Calculated properties

PBE+D3(BJ) run on Pt₃Se₄Te₂ (P3m1, trigonal), Nb_Pt defect (site 2 of 3), 1 of 12 replaced finished: lattice constant a = 3.860 Å, lattice constant c = 14.97 Å, mean distance from the doped site to its 6 nearest neighbours = 2.692 Å, change in volume per atom = 1.719 %
PBEsol run on Nb6As5P (C2) finished: lattice constant a = 4.839 Å, lattice constant b = 11.55 Å, lattice constant c = 7.639 Å
rVV10 run on TiFeI₆ (R3, rhombohedral) finished: lattice constant a = 6.996 Å, lattice constant c = 19.68 Å, density = 5.168 g/cm³, mean distance to the nearest neighbour = 2.790 Å, mean spacing of the layers = 6.559 Å
PBE+D3(BJ) run on ordered GaSe₀.₅S₀.₅ (P3m1, trigonal) finished: lattice constant a = 3.694 Å, lattice constant c = 15.62 Å, density = 4.505 g/cm³, mean distance to the nearest neighbour = 2.418 Å, mean spacing of the layers = 7.812 Å